First-principles data

With hybrid DFT (HSE06), we obtain for LuAP (LuAlO₃) (P6₃/mmc) a calculated lowest direct bandgap of 5.66 eV, a calculated energy gap including spin-orbit interaction of 5.26 eV, a ρ of 7.33 g/cm^3 and a formation energy with respect to competing phases of 84 meV atom⁻¹. As measured, LuAlO3 (perovskite, Pnma) has a density of 8.3 g/cm³ (single crystal, Ce-activated).
With hybrid DFT (HSE06), we obtain for Cu12Si3S8 (Fm-3m) a calculated lowest direct bandgap of 1.85 eV, a ρ of 2.83 g/cm^3 and a formation energy with respect to competing phases of 232 meV atom⁻¹.
Calculations on Ga₂MgSiP₄ (I4̄2m) with hybrid DFT (HSE06) yield a calculated lowest direct bandgap of 2.20 eV and a calculated energy gap including spin-orbit interaction of 2.19 eV.
Calculations on IrInNa₂S₄ (R3̄m) with r2SCANh yield a calculated lowest direct bandgap of 2.56 eV, a ρ of 5.20 g/cm^3 and a formation energy with respect to competing phases of 14 meV atom⁻¹.
With hybrid DFT (HSE06), we obtain for gallium(III) selenide (Ga₂Se₃) (I4̄2d) a calculated lowest direct bandgap of 1.82 eV, a calculated energy gap including spin-orbit interaction of 1.74 eV, a ρ of 5.00 g/cm^3 and a formation energy with respect to competing phases of 20 meV atom⁻¹. As measured, Ga2Se3 (phase not stated) has a band gap of 2.0 eV. As measured, Ga2Se3 (α, sphalerite, F-43m) has a smallest direct gap of 2.1 eV.
With hybrid DFT (HSE06), we obtain for Ga₂MgSiAs₄ (I4̄) a calculated lowest direct bandgap of 1.35 eV.
With hybrid DFT (HSE06), we obtain for Rb₂Te₂ (Pbam) a calculated lowest direct bandgap of 1.01 eV and a calculated energy gap including spin-orbit interaction of 0.87 eV.
Calculations on AgSbSe (Pnma) with hybrid DFT (HSE06) yield a calculated lowest direct bandgap of 0.63 eV.
Calculations on orthorhombic calcium bromide with hybrid DFT (HSE06) yield a calculated lowest direct bandgap of 5.83 eV and a ρ of 3.28 g/cm^3. Experimentally, it has a density of 3.35 g/cm³ (298 K).
Calculations on Ba3P2S8 (P21/c) with hybrid DFT (HSE06) yield a calculated lowest direct bandgap of 3.22 eV.
With hybrid DFT (HSE06), we obtain for CuLiO₂ (P2₁/c) a calculated lowest direct bandgap of 2.80 eV, a ρ of 4.66 g/cm^3 and a formation energy with respect to competing phases of 48 meV atom⁻¹.
Calculations on AgBa₂LiB₂S₆ (P2₁/c) with hybrid DFT (HSE06) yield a calculated lowest direct bandgap of 3.46 eV, a ρ of 3.49 g/cm^3 and a formation energy with respect to competing phases of 27 meV atom⁻¹.
Calculations on CaDy2Ta2WN6 (C2221) with hybrid DFT (HSE06) (remark: 4f levels left out) yield a calculated lowest direct bandgap of 0.86 eV.
With r2SCAN+rVV10, we obtain for Ga₃AsS₃ (R3m) a calculated lowest direct bandgap of 1.54 eV.
Calculations on Sc2Si2O7 (P21/c) with hybrid DFT (HSE06) yield a calculated lowest direct bandgap of 6.84 eV.
With hybrid DFT (HSE06), we obtain for AuPS4 (P-1) a calculated lowest direct bandgap of 2.24 eV.
Calculations on Cs₂N₄O₃ (Pmc2₁) with hybrid DFT (HSE06) yield a calculated lowest direct bandgap of 3.85 eV and a calculated energy gap including spin-orbit interaction of 3.75 eV.
Calculations on Al₃Be₂BS₈ (P4̄) with hybrid DFT (HSE06) yield a calculated lowest direct bandgap of 3.97 eV, a ρ of 2.41 g/cm^3 and a formation energy with respect to competing phases of 27 meV atom⁻¹.
With hybrid DFT (HSE06), we obtain for cerium oxyselenide (Ce₂O₂Se) (P3̄m1) a calculated lowest direct bandgap of 2.70 eV.
With hybrid DFT (HSE06), we obtain for TaSnO₃N (Amm2) a calculated lowest direct bandgap of 2.62 eV.
With hybrid DFT (HSE06), we obtain for Cd₄MgTe₅ (I4̄m2) a calculated lowest direct bandgap of 1.85 eV.
With hybrid DFT (HSE06), we obtain for ZnNa₂F₄ (Pbam) a calculated lowest direct bandgap of 7.10 eV.
Calculations on TiSeS (P3̄m1) with r2SCAN+rVV10 yield a calculated lowest direct bandgap of 0.12 eV.
With hybrid DFT (HSE06), we obtain for Cu₂Cs₂GeTe₄ (Ibam) a calculated lowest direct bandgap of 1.28 eV and a calculated energy gap including spin-orbit interaction of 0.98 eV.
With hybrid DFT (HSE06), we obtain for BS (C2/m) a calculated lowest direct bandgap of 3.42 eV.
With hybrid DFT (HSE06), we obtain for ScYNa₂Se₄ (R3̄m) a calculated lowest direct bandgap of 3.11 eV.
Calculations on ZnTaMo3O8 (P21) with r2SCAN+U yield a calculated lowest direct bandgap of 2.51 eV.
Calculations on TiSi₂N₄ (P6₃/mmc) with hybrid DFT (HSE06) yield a calculated lowest direct bandgap of 2.87 eV, a ρ of 3.48 g/cm^3 and a formation energy with respect to competing phases of 172 meV atom⁻¹.
Calculations on HgTl₂S₂ (Pnnm) with hybrid DFT (HSE06) yield a calculated lowest direct bandgap of 1.94 eV.
Calculations on Sn₃CuBiSe₅ (P3m1) with hybrid DFT (HSE06) yield a calculated lowest direct bandgap of 0.11 eV.
Calculations on 1:2 ordered perovskite barium magnesium niobate with hybrid DFT (HSE06) yield a calculated lowest direct bandgap of 4.48 eV.
Calculations on MgNbTe2Cl (P3m1) with HSE06+D3 yield a calculated lowest direct bandgap of 1.56 eV, a ρ of 5.95 g/cm^3 and a formation energy with respect to competing phases of 125 meV atom⁻¹.